Computed values

GaNb4Si [P4/mcc] | r2SCAN meta-GGA | volume: 16.7 Å³ per atom
HgMgSe2 [P21/m] | r²SCAN+rVV10 | volume: 24.2 Å³ per atom
ZrCo5Zn7 [Imm2] | r2SCAN meta-GGA | volume: 13.3 Å³ per atom
Sc4PtAu3 [Pmmm] | r2SCAN meta-GGA | volume: 18.9 Å³ per atom
MoW2Ta [Immm] | r2SCAN meta-GGA | volume: 16.3 Å³ per atom
Pt4MgScSi2 [Amm2] | r2SCAN meta-GGA | volume: 15.7 Å³ per atom
InMnNa2Cl6 [R3] | r²SCAN+U+rVV10 | volume: 24.2 Å³ per atom
HfCuF6 [Fm-3m] | r2SCAN meta-GGA | volume: 16.1 Å³ per atom